barium zinc oxysulfide (BaZnOS) (Cmcm) by hybrid DFT (HSE06) → ΔHf -1.9 eV atom⁻¹
LiSnTeI (P4/mmm) by hybrid DFT (HSE06) → calculated VBM–CBM gap 0.5 eV
KTl2HgI5 (Cmc21) by r2SCAN+rVV10 → ΔHf -0.8 eV atom⁻¹
NaTa2O4Cl3 (I4/mmm) by r2SCAN+rVV10 → volume 18 Å³/atom
MgGe2F6 (P21/c) by DFT (r2SCAN) → calculated VBM–CBM gap 5.2 eV
CsAlS2 (P-43m) by hybrid DFT (HSE06) → calculated smallest direct gap 4.30 eV
BiOBr (Pnma) by HSEsol → net magnetization 0.0 μB per atom
MgMoN2 (P63/mmc) by DFT (r2SCAN) → ρ_calc 6.38 g cm⁻³, energy above the lowest-energy combination of other phases -228 meV/atom, cohesive energy of the solid 5.30 eV atom⁻¹
SrMgSiSe4 (Ama2) by DFT (PBE) → volume 28 Å³/atom
Na3Sr3AlP4 (P6_3mc) by r2SCAN+rVV10 → calculated smallest direct gap 1.40 eV
Cs3SeF (Pm-3m) by r2SCAN+rVV10 → volume 36 Å³/atom
SbSeOF7 (P1) by r2SCAN+D3 → ρ_calc 3.85 g cm⁻³
K2SnAs2 (Ibam) by DFT (r2SCAN) → net magnetization 0.0 μB per atom
La4Al5Si3H4 (Pmm2) by DFT (PBE) → volume 18 Å³/atom
Hf2ZrAlN (Cmcm) by DFT (r2SCAN) → ΔHf -1.1 eV atom⁻¹
LiSrCrN3 (P2_1) by DFT (r2SCAN) → calculated VBM–CBM gap 1.3 eV